[PBEsol on HSE06 geometries] zincblende SiC, Al(Si)-C(Si), 3C polytype, charge 0, spin 1/2, about Cs symmetry, nucleus: C with 1 C at 1.69 Å and 3 Si at 1.92 to 1.93 Å, 2.6 Å from the atom with the most spin: isotropic ¹³C hyperfine coupling constant = 17.7 MHz, b(¹³C) (where A∥ = a + 2b) = 5.02 MHz, Voronoi spin population of the atom = 0.045 electrons